Calculated properties

We ran HSE06 ΔSCF on r²SCAN+rVV10 geometries on a surface O atom (bonded to H and Si, and to B of the adsorbate; 0.3 Å below the adsorbate-free surface's top heavy atom) beside intact adsorbed BCl3 on dehydrated a-SiO$_{2}$ (strained, exposed Si sites, 1.4 free OH nm⁻²) (at a coverage of 0.69/nm²) (remark: its lab check passed, but had no case like this; one small patch, and a learned potential made the glass; the surface is metastable, as it has a lower form; at best metastable, as a reacted form is lower) and found that its core-level O 1s binding energy (from the vacuum level of the adsorbate-free surface, calibrated to one measured line) is 540.44 eV and its core-level O 1s binding-energy shift (relative to the substrate's own line) is 2.28 eV.
When an O atom (in CH3O3S; bonded to S, and to Hf of the surface; one of 2 alike) of reacted MeSO3H (split into CH3O3S (on Hf) and H (on O)) on OH-terminated m-HfO$_{2}$($\bar{1}$11) (terminal OH: 2.3 nm⁻², bridging OH: 2.3 nm⁻²) (at a coverage of 0.76/nm²) is calculated with HSE06 ΔSCF on r²SCAN+rVV10 geometries (remark: its lab check passed, but had no case like this; other products may be lower), the core-level O 1s binding energy (from the vacuum level of the adsorbate-free surface, calibrated to one measured line) is 537.01 eV and the core-level O 1s binding-energy shift (relative to the substrate's own line) is 1.81 eV.
We ran r²SCAN ΔSCF on r²SCAN+rVV10 geometries on an O atom (bonded to C, and to Al of the surface) of intact adsorbed EtCOOH on amorphous Al2O3 with 7.2 OH per nm² (coverage 0.90 per nm²) (remark: one small patch, and a learned potential made the glass; the surface is metastable, as it has a lower form) and found that its core-level O 1s binding energy (from the vacuum level of the adsorbate-free surface, calibrated to one measured line) is 538.13 eV, its core-level O 1s binding-energy shift (relative to the substrate's own line) is 2.09 eV, its initial-state part of the O 1s shift (relative to the substrate's own line) is 1.47 eV and its final-state (screening) part of the O 1s shift (relative to the substrate's own line) is 0.62 eV.